| crystal | space group | system | functional | remark | result |
|---|---|---|---|---|---|
| N on O's site in amorphous In-Ga-Zn oxide (In:Ga:Zn = 4:1:1) | - | at an O site originally bonded to Ga at 1.98 Å, In at 2.11 Å, In at 2.23 Å, In at 2.43 Å, Fermi level at the conduction band minimum, against ½N2 and ½O2 | DD-PBE0 | a learned potential made the glass; not checked against measurements, and a related check on crystals missed; one site in one model | formation energy in charge state +1 6.01 eV; formation energy in charge state -1 4.12 eV |
| the gas-phase dissociation MoO2(OH) → MoO(OH) + O | - | - | B2GP-PLYP-D3(BJ)//ωB97X-D3(BJ) | not checked against measurements | bond cleavage energy at 0 K 6.52 eV |
| unmodified tungsten (110) | - | ordered monolayer of the amine C6H7N (R-NH2 → RNH2*, R = phenyl) | r2SCAN+rVV10 on rev-vdW-DF2 geometries | not checked against measurements; a small difference, which magnifies errors | reaction energy ΔE_r per molecule inserted into the monolayer (from 3.54 to 4.04 molecules/nm², negative if downhill) -2.2 eV; reaction energy ΔE_r per molecule inserted into the monolayer (from 4.04 to 4.72 molecules/nm², negative if downhill) 1.0 eV |
| gas-phase reaction S(OH) → S + OH | - | - | a collision-limit estimate on r2SCAN-D4//PBE0-D3(BJ) | not checked against measurements | upper-limit estimate of log10(k_∞ / s⁻¹) at T = 200 °C -19.7; upper-limit estimate of log10(k_∞ / s⁻¹) at T = 300 °C -13.5; upper-limit estimate of log10(k_∞ / s⁻¹) at T = 400 °C -9.1 |
| the gas-phase dissociative ionization e⁻ + MoCl2 → MoCl⁺ + Cl + 2 e⁻ | - | - | PBE0-D3(BJ)//ωB97X-D3(BJ) | not checked against measurements | thermochemical onset at 0 K 12.03 eV |
| ruthenium adatom on Ru(0001) with preadsorbed oxygen at an areal density of 9.8 O atoms/nm² | - | supercell area of 1.02 nm² | rev-vdW-DF2 | the layer rearranges into a higher form than its reference, and a lower one may exist | net Bader charge of the adsorbate 0.67 e; work-function difference between the surface with and without the adsorbate -0.58 eV; largest harmonic frequency of the adsorbed species 251 cm^-1 |
| a free-standing (111) film of 5 cation layers cut from rhombohedral (R3) HfO2 | - | indexed on a 5.1 × 5.1 × 5.1 Å cell, at +1.5% biaxial strain, bare, faces named by its polarization as cut | r2SCAN+rVV10 | not checked against measurements; the film left that phase as it relaxed, and what it became depends on the search | avg. O bond length (O CN = 2, negative polar face) 1.99 angstrom; average Bader charge of 2-fold cation-coordinated oxygen at the negatively polarized surface -1.25 e; avg. O bond length (O CN = 3, negative polar face) 2.14 angstrom; average Bader charge of 3-fold cation-coordinated oxygen at the negatively polarized surface -1.33 e; avg. O bond length (O CN = 4, negative polar face) 2.19 angstrom; average Bader charge of 4-fold cation-coordinated oxygen at the negatively polarized surface -1.33 e |
| unmodified gold (111) | - | ordered monolayer of the carboxylic acid C19H38O2 (R-COOH → RCOO* + ½ H2, R = octadecyl), 1-molecule cell, 4.58 molecules/nm² | BEEF-vdW on rev-vdW-DF2 geometries | this kind of calculation missed its lab check; such changes were mostly too negative; without the herringbone reconstruction | work function shift relative to the uncoated surface -0.60 eV |
| a 2-atom Rh cluster on θ-TaN(0001), with a full layer of NH in the places of the next N | - | - | DFT (PBEsol) | an idealized termination; the same calculation in r2SCAN+rVV10 missed its lab check; reactions weren't searched for, so a lower one may exist | energy of the surface-bond-breaking configuration relative to the lowest-energy intact configuration -1.81 eV |
| Si(111), with one H on each top Si atom, after adsorbing 10.4 H per nm² | - | reaction H(g) → H(surface), 1.15 nm² cell | r2SCAN+rVV10 | this method missed its lab check on metals; a rebuilt layer, which a real surface needn't reach | integral reaction energy at this coverage, averaged from zero coverage -2.23 eV |
| amorphous multicomponent oxide with In, Ga and Zn cations in a mole ratio of 1:3:6 | - | O atom (bonded to 3 Zn; 2.74 Å from the defect) at an O vacancy holding one H (charge -1; as H on metal; the missing O was bonded to 1 Ga and 3 Zn; nearest metals Ga at 1.7 Å, Zn at 2.0 Å, Zn at 2.7 Å, Zn at 3.1 Å and Zn at 3.2 Å) | HSE06 on r2SCAN geometries | such values missed their lab check; a learned potential made the glass; it may ionize in a larger cell; metals trap two of the electrons, and in HSE06 such forms are almost never as stable as charge +1 | oxygen-17 quadrupolar coupling C_Q 3.64 MHz |
| the gas-phase ion-pair formation e⁻ + GaH3(CO) → GaH3⁻ + CO⁺ + e⁻ | - | - | PBE0-D3(BJ)//ωB97X-D3(BJ) | not checked against measurements | thermochemical onset at 0 K 13.98 eV |
| 4H-CSi | P6_3mc, No. 186 | B_{i}, net magnetization 1 μB (q = 0), 0 μB (q = -1) | DFT (r2SCAN) | one charge is never the lowest (negative U) | generalised configuration coordinate offset ΔQ between the 0 and -1 charge states 2.01 amu^½ Å; maximum atomic displacement between charge states 0 and -1 0.34 angstrom |
| HF on the Al/Rh-terminated (110) surface of RhAl | - | - | RPBE//rev-vdW-DF2 | the same calculation in rev-vdW-DF2 missed its lab check on binding energies | ΔG_ads (harmonic approximation, 200 °C, 10 Pa) 0.81 eV; ΔG_ads (harmonic approximation, 300 °C, 10 Pa) 0.99 eV; ΔG_ads (harmonic approximation, 400 °C, 10 Pa) 1.17 eV |
| gaseous GeHF2Cl | - | name: chlorodifluorogermane | ωB97X-D3(BJ) | - | zero-point energy 0.393 eV; minimum harmonic frequency ω_min 180 cm^-1; max. harmonic vib. freq. 2286 cm^-1 |
| EtOH adsorbed on a free sheet of graphene | - | molecularly adsorbed at 0.77 per nm² | r2SCAN+rVV10 | - | adsorption energy (negative if bound) -0.29 eV |